First-principles data

| Crystal | Space group | Case | Theory | Remark | Result |
|---|---|---|---|---|---|
| TiPtIn | P-62m | - | DFT-r2SCAN | - | bulk elastic modulus 151 GPa |
| CaCuPtGe2 | I-4m2 | neutral germanium-site vacancy, 25-atom supercell, referenced to the pure elements | PET-OMat-S (machine-learned potential) | - | energy of formation 1.3 eV |
| La2IrGe3 | P6/mmm | substitutional palladium on the iridium site, site fraction 1/4 | DFT-PBEsol | - | ΔE_sub -0.5 eV |
| Cs2UO4 (cesium uranate) | I4/mmm | (100) surface, film thickness 8.7 Å | DFT-HSE06 | - | electron affinity 1.0 eV |
| Cd3Hg2S2Te3(11-20) slab | R3m | film thickness 4.4 Å | DFT-PBEsol | - | electron affinity 3.7 eV |
| Ti2Co(001) slab | I4/mmm | film thickness 9.5 Å | DFT-r2SCAN | doubtful: it includes the strain energy of another functional's geometry | surface energy γ 2.3 J/m2 |
| Mn2PtNi5 | Pbam | neutral manganese-site vacancy, periodic cell with 32 atoms | DFT-PBEsol | - | mean outward NN displacement Δr around the defect -0.031 Å; greatest distance moved by any host atom 0.097 Å |
| TiZn3 | - | slab model of the (0001) surface, thickness t ≈ 8 Å | HISS | - | DOS within ~0.2 eV of EF 0.318 states/eV per atom |
| Mn2Fe3Ni3 | P4mm | substitutional cobalt on the nickel site (next to 4 Fe, 4 Mn and 4 Ni), site fraction 1/12 | DFT-r2SCAN | - | DOS within ~0.4 eV of EF 0.626 states/eV per atom; degree of spin polarisation around EF -50.62 %; total spin magnetic moment of the cell 72.69 μB; largest atomic spin magnetic moment 3.637 μB |
| VSiTe | P4/nmm | substitutional selenium on the tellurium site, site fraction 1/8 | optPBE-vdW | - | DOS within ~0.4 eV of EF 0.628 states/eV per atom |
| TmCo2Ge2 | I4/mmm | - | SOGGA | - | DOS within ~0.2 eV of EF 1.976 states/eV per atom; degree of spin polarisation around EF -73.66 %; largest atomic spin magnetic moment 1.386 μB |
| fluorite-type PtSn2 | Fm-3m | V substituting for Pt, 1 in 8 | DFT-HSE06 | doubtful | ΔE_sub 1.5 eV |
| Pt2Ni5(001) slab | C2/m | film thickness 5.7 Å | DFT-PBEsol | - | computed bandgap 0.0 eV |
| V4NiGa(100) slab | Cmmm | film thickness 5.9 Å | DFT-r2SCAN | - | DOS within ~0.2 eV of EF 1.019 states/eV per atom |
| Y3Sc2Sb3 | P63/mcm | substitutional lanthanum on the yttrium site, 8.33% La substitution | HSE03 | - | DOS within ~0.4 eV of EF 0.680 states/eV per atom |
| MgCu5 | P6/mmm | substitutional zinc on the magnesium site, site fraction 1/6 | MS-B86bl | doubtful: it includes the strain energy of another functional's geometry | ΔE_sub 1.0 eV |
| RhPt4 | I4/m | - | DFT-r2SCAN | - | calculated density 19.53 g/cm^3; mean NN distance 2.759 Å; unit-cell edge length a 6.194 Å; lattice constant c 3.915 Å; average distance from Pt to its 12 nearest neighbors 2.771 Å |
| TiNbWAl | P4mm | (110) surface, 9.2 Å film | DFT-r2SCAN | - | DOS within ~0.2 eV of EF 0.742 states/eV per atom |
| Ca5As4P4(010) slab | C2/m | film thickness 18.1 Å | DFT-HSE06 | - | electron affinity 2.2 eV |
| CrV2WN4 | P-6m2 | neutral tungsten-on-chromium antisite defect, periodic cell with 32 atoms | DFT (LDA) | - | DOS within ~0.4 eV of EF 0.483 states/eV per atom |
| Ca2CoNiN2 | Pmmm | - | OFR2 | - | DOS within ~0.4 eV of EF 0.594 states/eV per atom |
| Ba4LaO5(100) slab | I4 | film thickness 4.3 Å | DFT-r2SCAN | - | surface energy γ 0.6 J/m2 |
| two-layer pseudowollastonite (calcium metasilicate) | - | substitutional magnesium on the calcium site (site 2 of 2), site fraction 1/6 | DFT-r2SCAN | doubtful: the result may have an error that comes from the set-up or the analysis | avg. dopant–NN distance (8 neighbors) 2.472 Å |
| AlAsSe3 | C2/m | substitutional tellurium on the selenium site (next to 2 Al and 1 As), site fraction 1/18 | r2SCAN+D3(BJ) | - | ΔE_sub 0.8 eV |
| TaWMo3 | I4mm | - | r2SCAN+SOC | - | DOS within ~0.4 eV of EF 0.394 states/eV per atom |
| ScMoO2(10-10) slab | R-3m | film thickness 3.5 Å | DFT-r2SCAN | - | DOS within ~0.2 eV of EF 0.634 states/eV per atom |
| β-rubidium silanide | - | neutral rubidium self-interstitial, periodic cell with 30 atoms | DFT-r2SCAN | - | greatest distance moved by any host atom 1.004 Å |
| Mg5PdAg4 | P4/mmm | (101) surface, 12.7 Å film | SOGGA | doubtful: it includes the strain energy of another functional's geometry | surface energy γ 1.3 J/m2 |
| NaPrO2(001) slab | I41/amd | film thickness 5.4 Å | DFT-PBEsol | - | surface energy γ 0.6 J/m2 |
| Sn3Sb2Se6(10-10) slab | P-31m | film thickness 12.1 Å | DFT-r2SCAN | doubtful: the cell's symmetry or starting geometry may have kept it from a lower structure | surface energy γ 0.4 J/m2 |
| Ti2MoCo | Fm-3m | substitutional hafnium on the titanium site, site fraction 1/16 | DFT (LDA) | doubtful: it includes the strain energy of another functional's geometry | ΔE_sub 0.3 eV |
| TaRu | Cmmm | - | r2SCAN+rVV10 | doubtful: it includes the strain energy of another functional's geometry | E_f -0.4 eV per atom |